Computed values

r2SCAN+rVV10 predicts that Hf2WSe3Te3 (P3m1) has an average volume per atom of 26.2 Å^3/atom.